- cubic Y2O3 (Ia-3), F on O's site, net spin 1 μB at charge 0 and 0 μB at charge -1, in a metastable form at charge 0: HISS (remark: it has rearranged away from the named sites) ΔQ (0/-1) 1.98 amu^½ Å, largest single-atom relaxation between charge states 0 and -1 0.17 Å
- zirconium in place of an tungsten atom in amorphous Ru46W28N26, mean over sites: RPBE on r2SCAN geometries (remark: not checked against measurements; a learned potential made the glass; only 2 sites gave a value) E_sub with μ_Zr and μ_W set to the bulk elements -1.76 eV
- the gas-phase protolysis NbF3I2 + HI → NbF2I3 + HF: r2SCAN-D4//ωB97X-D3(BJ) (remark: the same calculation in ωB97M-V missed its lab check on activation energies; the saddle lies below the separated products) enthalpy barrier at 298 K with respect to the free reactants on the singlet potential energy surface 26.2 kJ mol⁻¹
- A-La2O3, substitutional vanadium impurity at the La site, charge +1, spin 1/2, about Cs symmetry, nucleus: La with 7 O at 2.33 to 2.72 Å, 3.4 Å from the atom with the most spin, mean of 2 alike: HSE06 (remark: hardly checked against measurements for such a metal; the isotropic part lacks core polarization) ¹³⁹La Fermi contact hyperfine coupling 4.68 MHz, ¹³⁹La dipolar hyperfine term A_dip (A∥ = A_iso + 2A_dip) 0.29 MHz
- cubic SiC (3C, F-43m) with 6.25% of the silicon atoms replaced by cadmium (3.0×10²¹ cm⁻³), periodic array of neutral dopants, at the undoped r2SCAN lattice, no spin-orbit coupling: TASK on r2SCAN geometries (remark: not checked against measurements; its carriers are neither clearly free nor bound) CBM energy of the doped crystal relative to the pristine CBM, after alignment at the host cores 0.380 eV, spectral weight PKm(k) of the conduction band edge state 86 %, Cd contribution to the conduction band minimum 7.7 %, Ec(minority spin) − Ec(majority spin) 0.041 eV
- GaP (space group F-43m) doped with 7.7×10²⁰ cm⁻³ C occupying 3.12% of the P sublattice, periodic array of neutral dopants, at the undoped r2SCAN lattice, no spin-orbit coupling: LAK on r2SCAN geometries (remark: the same calculation in HSE06 missed its lab check) optical effective mass of the undoped host at the same hole concentration in the rigid-band approximation 0.486 m_0, unscreened plasmon energy of the undoped host at matched hole density in the rigid-band approximation (RBA) 1.48 eV
- zirconium silicide (ZrSi2) (Cmcm), Ru_Zr: r²SCAN Ru Bader charge -0.90 e, local magnetic moment on Ru 0 μB, relaxation volume -5.0 Å3, minimum Ru-Si distance 2.39 Å
- baddeleyite-type HfO2, Ir_Hf, charge +2, spin 3/2, about C1 symmetry, nucleus: Hf with 7 O at 2.02 to 2.40 Å, 3.39 Å from the atom with the most spin: DD-PBE0 on HSE06 geometries (remark: hardly checked against measurements for such a metal; the ground state is unsure; the isotropic part lacks core polarization) isotropic hyperfine coupling constant of ¹⁷⁷Hf 5.31 MHz, ¹⁷⁷Hf anisotropic hyperfine parameter b (A∥ = a + 2b) 0.64 MHz
- zincblende SeZn, nearest-neighbor In_Zn–V_Se pair, charge -1, atom: Zn with 1 Zn at 2.48 Å and 3 Se at 2.51 to 2.90 Å, 2.0 Å from the defect: r²SCAN ground-state Bader charge of Zn 0.45 e, Bader charge difference Δq of Zn (defective minus pristine crystal) -0.35 e
- bare Re(0001), ordered monolayer of the thiol C8H18S (R-SH → RS* + ½ H2, R = octyl): optB88-vdW on rev-vdW-DF2 geometries (remark: this kind of calculation missed its lab check) most stable coverage by energy per molecule (among 3.81, 4.36 and 5.08) 3.81 molecules/nm²
- the reaction Rh(acac)(cod)* → Rh(cod)* + acac* on Rh(211) precovered with 7.3 CO per nm², 1.78 nm² cell, acac: acetylacetonate, cod: 1,5-cyclooctadiene: optB88-vdW//rev-vdW-DF2 (remark: the same calculation in rev-vdW-DF2 missed its lab check on clean surfaces' barriers; no saddle, and the path may rise further) activation energy along the proposed path, from the adsorbed reactant 0.58 eV, maximum energy along the proposed reaction path, relative to the gas-phase reactant -1.64 eV
- Cl interstitial in amorphous In-Ga-O (In:Ga = 1:1), mean over sites, Fermi level at the conduction band minimum, against ½Cl2: HSE06 (remark: a learned potential made the glass; not checked against measurements) defect formation energy E^f[X^q] for q = -1 -0.45 eV
- pristine Ru(0001), band of the N-H stretch of NH bonded to C and Ru (one mode per cell) at the reacting site after the step aniline → NHPh* + H* (aniline dissociates at a bond to H), 1.0 nm² cell: PBEsol (remark: not checked against measurements; the product may have lower forms) IR intensity per cell from the dynamic dipole normal to the surface 0.5 km/mol
- ZrO2 (polar orthorhombic, No. 29) doped with Mg and Ta on 6.25% and 12.5% of the cation sites respectively, stress-free, one quasi-random Zr26Ta4Mg2O64 cell, single domain, axis 1 the long one and 3 along the polarization as counted from fluorite: HSE06 (remark: not checked against measurements) d33 -1.9 pm/V, d31 -7.9 pm/V, d32 -2.1 pm/V, d15 -5.7 pm/V, d24 7.4 pm/V, d33,f piezo coefficient of a clamped thin film (c-axis direction) -4.16 pm/V
- aqueous Si-N bond scission in Si(SiH3)3-NHSiH3, a silicon-rich nitride cluster, by HF, 3 further explicit waters, etchant at 1 mol/L, associative path: PBE0-D3(BJ)/SMD//B3LYP-D4 (remark: this method missed its lab check; no saddle was found, so a constrained structure stands in for it) ΔG_TS2 relative to the free reactants (Si-N breaking, T = 25 °C) 16.7 kJ mol⁻¹
- the aqueous cleavage of the Si-Br bond of Si(SiH3)3-Br (a cluster model of silicon after a halogen's etch) by F⁻, 3 further explicit waters, etchant at 1 mol/L, associative path: LC-ωPBE-D3(BJ)/SMD//B3LYP-D4 (remark: this method missed its lab check; rough, as its top isn't a saddle) ΔG‡(25 °C, largest rise from reactants or any earlier minimum) 38.6 kJ mol⁻¹, log10 k (Eyring, per bond, k in s⁻¹, 25 °C, 1 M etchant) 6.0